Simulation summary

Calculations on the Ti-Mn-Fe compound Ti$_{4}$Mn$_{3}$Fe$_{5}$ [P$\bar{6}$m2] with DFT-r2SCAN yield a magnetic moment of 0.9 μB per atom.
Calculations on the cubic MgO(100)/tetragonal ZnIn$_{2}$Se$_{4}$(100) interface with r²SCAN+rVV10 yield a work of separation of 0.190 J/m², a shortest distance across of 2.97 Å and an interface dipole of 0.0905 eV.